Simulation summary

Formula  Symmetry  Case  Functional  Remark  Result
Ba2AlGa3Te8  P-42m  -  DFT (PBEsol)  -  longitudinal sound speed in the polycrystalline material 2.829 km/s; transverse wave speed cT in a polycrystalline solid 1.606 km/s; elastic-constant Debye temperature TD 164.7 K
K2RbTlI4  P2/m  -  r2SCAN meta-GGA  -  average of the 6 shortest interatomic distances from the Rb site 3.639 Å
TiRu2IrAl2  Cmmm  -  optPBE-vdW  -  calculated bandgap 0.00 eV
In2C3N6  C2/m  -  DD-RSH-CAM+SOC  -  calculated Eg^dir 3.471 eV
UCdNAs  R-3m  -  DFT (PBEsol)  -  density 9.839 g cm⁻³; average distance from each atom to its closest neighbor 2.450 Å; cell parameter a 3.862 Å; cell parameter along the c axis 34.45 Å; average of the 4 shortest interatomic distances from the U site 2.269 Å
Ca2SSe  R-3m  uniaxial [0001] strain of -1.5%  PBEsol on HSE06 bands+SOC  -  direction-averaged μe at 300 K 72.63 cm2/V·s; longitudinal electron mobility (parallel to stress, 300 K) 72.58 cm2/V·s; electron mobility μe at 300 K averaged over directions normal to the stress axis 72.66 cm2/V·s; μh (300 K, directional average) 34.81 cm2/V·s; longitudinal hole mobility μh (along the stress, T = 300 K) 30.37 cm2/V·s; μp (⊥ stress, avg., 300 K) 37.03 cm2/V·s
CaCu2Al  R-3m  -  r2SCAN+D3(BJ)  -  calculated bandgap 0.00 eV
NaCuC2  P4/mmm  uniaxial [100] strain of -1%  MACE-MPA-0 (machine-learned potential)  -  strain energy per atom 0.229 meV/atom; applied uniaxial stress (σ > 0 for tension) -0.410 GPa
CaMgSi2Al  I-4m2  -  r2SCAN+D3(BJ)  doubtful: it includes the strain energy of another functional's geometry  formation energy from the elements -0.31 eV atom⁻¹
rock-salt TiC  Fm-3m  +1.5% uniaxial strain along [110], other dimensions held  HSE06 hybrid DFT  -  density of states within about 0.2 eV of the Fermi energy 0.098 states/eV per atom; strain energy per atom 3.614 meV/atom; applied uniaxial stress (σ > 0 for tension) 7.844 GPa
BaPt3  R-3m  -  DFT (PBEsol)  without LO-TO splitting  highest optical phonon frequency at Γ 170 cm^-1
CoAuBi3  P21/m  -  r2SCAN meta-GGA  -  smallest first-neighbour distance of bismuth 2.681 Å; longest Bi–neighbour distance in the first coordination sphere 2.983 Å